First-principles data

CoAl5 in P2/m; MACE-MPA-0 (machine-learned potential); Hill shear modulus: 34.19 GPa; Hill-averaged Young's modulus: 92.37 GPa; Poisson's ratio (Voigt–Reuss–Hill average): 0.351; longitudinal sound velocity vl (polycrystalline): 6.365 km s⁻¹; transverse wave speed cT in a polycrystalline solid: 3.052 km s⁻¹; Debye temperature ΘD from the average sound velocity: 417.9 K
CdHgS2 in P-4m2; PET-OMAD-S (machine-learned potential); Hill shear modulus: 15.75 GPa; Hill-averaged Young's modulus: 43.41 GPa; highest Γ-point phonon frequency of the simulation cell: 277.0 cm-1; mixing enthalpy with respect to F-43m HgS and F-43m CdS: 2.903 meV atom⁻¹; Poisson's ratio (Voigt–Reuss–Hill average): 0.378; longitudinal sound velocity vl (polycrystalline): 3.583 km s⁻¹
SrCdO2 in P4/mmm; DFT-PBEsol; Hill shear modulus: 58.87 GPa; Hill-averaged Young's modulus: 150.2 GPa; highest Γ-point phonon frequency of the simulation cell: 407.1 cm-1; mixing enthalpy with respect to Fm-3m CdO and Fm-3m SrO: 35.47 meV atom⁻¹; Poisson's ratio (Voigt–Reuss–Hill average): 0.276; longitudinal sound velocity vl (polycrystalline): 5.429 km s⁻¹
Hg2SSe in P3m1; PET-OMAD-S (machine-learned potential); Hill shear modulus: 13.74 GPa; Hill-averaged Young's modulus: 37.98 GPa; elastic tensor component C11: 71.97 GPa; elastic tensor component C12: 47.33 GPa; elastic tensor component C13: 39.34 GPa; elastic tensor component C33: 85.45 GPa
NaCl-type CaTe; DFT (LDA); Hill shear modulus: 27.58 GPa; Hill-averaged Young's modulus: 68.57 GPa; elastic tensor component C11: 104.8 GPa; elastic tensor component C12: 14.33 GPa; elastic tensor component C44: 19.58 GPa; highest Γ-point phonon frequency of the simulation cell: 182.0 cm-1
GaAlN2 in P3m1; DFT-PBEsol; Hill shear modulus: 112.4 GPa; Hill-averaged Young's modulus: 283.1 GPa; elastic tensor component C11: 362.0 GPa; elastic tensor component C12: 132.3 GPa; elastic tensor component C13: 97.92 GPa
AuGaO2 in P6_3/mmc; PET-OMAD-S (machine-learned potential); Hill shear modulus: 61.16 GPa; Hill-averaged Young's modulus: 163.5 GPa; elastic tensor component C11: 244.5 GPa; elastic tensor component C12: 96.55 GPa; elastic tensor component C13: 108.6 GPa; elastic tensor component C33: 436.6 GPa
delafossite CuAlO2 in R-3m; DFT-PBEsol; Hill shear modulus: 82.58 GPa; Hill-averaged Young's modulus: 215.2 GPa; elastic tensor component C11: 301.6 GPa; elastic tensor component C12: 77.06 GPa; elastic tensor component C13: 94.54 GPa; elastic tensor component C33: 580.8 GPa